Computed values

| formula | system | method | remark | result |
|---|---|---|---|---|
| pristine m-WO<sub>3</sub>(001) | ordered monolayer of the phosphonic acid C12H24F3O3P (R-PO(OH)2 → RPO3H* + H*, R = 12,12,12-trifluorododecyl, H* on a surface anion), molecules packed at 3.69 per nm², 2 to a cell | optB88-vdW on rev-vdW-DF2 geometries | not checked against measurements; protons moved, so the layer isn't quite the equation's product | reaction energy per molecule relative to the uncoated surface and gas-phase molecules (negative = favorable) -3.47 eV |
| uncoated TiN(100) substrate | ordered monolayer of the carboxylic acid C9H18O2 (R-COOH → RCOO* + ½ H2, R = octyl), molecules packed at 3.2 per nm², 2 to a cell | rev-vdW-DF2 | not checked against measurements | reaction energy per molecule relative to the uncoated surface and gas-phase molecules (negative = favorable) -2.75 eV; ΔE<sub>rxn</sub> per unit area (vs uncoated surface + gas, negative if exothermic) -8.8 eV/nm²; bare-substrate work function 3.19 eV |
| bare Cu(100) | ordered monolayer of the thiol C12H10S (R-SH → RS* + ½ H2, R = biphenyl-4-yl), 4.51 molecules per nm², 2 per cell | optB88-vdW on rev-vdW-DF2 geometries | not checked against measurements; without the metal adatoms that real thiolates bind | reaction energy per molecule relative to the uncoated surface and gas-phase molecules (negative = favorable) -2.35 eV |
| pristine m-HfO<sub>2</sub>(-111) | ordered monolayer of the alcohol C12H26O (R-OH → RO* + H*, R = dodecyl, H* on a surface anion), molecules packed at 2.29 per nm², 1 to a cell | BEEF-vdW on rev-vdW-DF2 geometries | not checked against measurements | reaction energy per molecule relative to the uncoated surface and gas-phase molecules (negative = favorable) -1.95 eV |
| clean Co(0001) | ordered monolayer of the phosphonic acid C11H25O4P (R-PO(OH)2 → RPO3H* + ½ H2, R = 11-hydroxyundecyl), molecules packed at 4.76 per nm², 1 to a cell | r2SCAN+rVV10 on rev-vdW-DF2 geometries | not checked against measurements | reaction energy per molecule relative to the uncoated surface and gas-phase molecules (negative = favorable) -2.79 eV; bare-substrate work function 5.12 eV |
| hydroxylated α-Al2O3(0001), with 15.3 bridging OH per nm² | ordered monolayer of the aminosilane C6H17NSi (O-H* + R-SiMe2(NMe2) → O-SiMe2R* + HNMe2, R = ethyl), 2.56 molecules per nm², 2 per cell | rev-vdW-DF2 | not checked against measurements | reaction energy per molecule relative to the uncoated surface and gas-phase molecules (negative = favorable) -0.58 eV; ΔE<sub>rxn</sub> per unit area (vs uncoated surface + gas, negative if exothermic) -1.5 eV/nm² |
| bare anatase TiO2(101) | ordered monolayer of the phosphonic acid C4H11O3P (R-PO(OH)2 → RPO3H* + H*, R = butyl, H* on a surface anion), 2.58 molecules per nm², 1 per cell | BEEF-vdW on rev-vdW-DF2 geometries | not checked against measurements | reaction energy per molecule relative to the uncoated surface and gas-phase molecules (negative = favorable) -1.82 eV |
| bare W(110) | ordered monolayer of the amine C4H11N (R-NH2 → RNH2*, R = butyl), 3.54 molecules per nm², 1 per cell | BEEF-vdW on rev-vdW-DF2 geometries | not checked against measurements | reaction energy per molecule relative to the uncoated surface and gas-phase molecules (negative = favorable) -1.08 eV; bare-substrate work function 5.05 eV |
| pristine m-ZrO<sub>2</sub>(-111) | ordered monolayer of the sulfonic acid C18H38O3S (R-SO3H → RSO3* + H*, R = octadecyl, H* on a surface anion), molecules packed at 4.51 per nm², 2 to a cell | r2SCAN+rVV10 on rev-vdW-DF2 geometries | not checked against measurements | reaction energy per molecule relative to the uncoated surface and gas-phase molecules (negative = favorable) -3.95 eV |
| α-SiO<sub>2</sub>(0001) (quartz) bearing 9.7 geminal Si-OH groups per nm² | ordered monolayer of the aminosilane C22H49NSi (O-H* + R-SiMe2(NMe2) → O-SiMe2R* + HNMe2, R = octadecyl), molecules packed at 1.95 per nm², 2 to a cell | rev-vdW-DF2 | not checked against measurements | reaction energy per molecule relative to the uncoated surface and gas-phase molecules (negative = favorable) -1.81 eV; ΔE<sub>rxn</sub> per unit area (vs uncoated surface + gas, negative if exothermic) -3.5 eV/nm² |
| clean Ag(111) | ordered monolayer of the phosphonic acid C12H27O3P (R-PO(OH)2 → RPO3H* + ½ H2, R = dodecyl), molecules packed at 3.47 per nm², 1 to a cell | optB88-vdW on rev-vdW-DF2 geometries | not checked against measurements | reaction energy per molecule relative to the uncoated surface and gas-phase molecules (negative = favorable) -2.53 eV |
| bare Cu2O(111) | ordered monolayer of the carboxylic acid C5H10O2 (R-COOH → RCOO* + H*, R = butyl, H* on a surface anion), 4.84 molecules per nm², 3 per cell | BEEF-vdW on rev-vdW-DF2 geometries | not checked against measurements; a non-stoichiometric surface may be more stable; not every molecule is bonded to the surface; protons moved, so the layer isn't quite the equation's product; includes a rearrangement of the surface | reaction energy per molecule relative to the uncoated surface and gas-phase molecules (negative = favorable) -1.32 eV |
| clean Ru(0001) | ordered monolayer of the carboxylic acid C5H10O2 (R-COOH → RCOO* + ½ H2, R = butyl), molecules packed at 4.54 per nm², 2 to a cell | rev-vdW-DF2 | not checked against measurements | reaction energy per molecule relative to the uncoated surface and gas-phase molecules (negative = favorable) -1.72 eV; ΔE<sub>rxn</sub> per unit area (vs uncoated surface + gas, negative if exothermic) -7.8 eV/nm²; bare-substrate work function 5.34 eV |
| clean Au(111) | ordered monolayer of the thiol C7H8S (R-SH → RS* + ½ H2, R = benzyl), molecules packed at 3.92 per nm², 2 to a cell | BEEF-vdW on rev-vdW-DF2 geometries | not checked against measurements; without the metal adatoms that real thiolates bind; without the herringbone reconstruction | reaction energy per molecule relative to the uncoated surface and gas-phase molecules (negative = favorable) -0.35 eV |
| clean Ir(111) | ordered monolayer of the phosphonic acid C8H19O3P (R-PO(OH)2 → RPO3H* + ½ H2, R = octyl), molecules packed at 4.49 per nm², 2 to a cell | BEEF-vdW on rev-vdW-DF2 geometries | not checked against measurements; a thicker slab probably binds a little more strongly | reaction energy per molecule relative to the uncoated surface and gas-phase molecules (negative = favorable) -1.27 eV |
| (2×1)-reconstructed Si(100) surface with each dimer atom capped by a single H | ordered monolayer of the alkene C13H24 (Si-H* + R-CH=CH2 → Si-CH2CH2R*, R = undec-10-enyl), molecules packed at 3.38 per nm², 2 to a cell | rev-vdW-DF2 | not checked against measurements | reaction energy per molecule relative to the uncoated surface and gas-phase molecules (negative = favorable) -2.27 eV; ΔE<sub>rxn</sub> per unit area (vs uncoated surface + gas, negative if exothermic) -7.7 eV/nm² |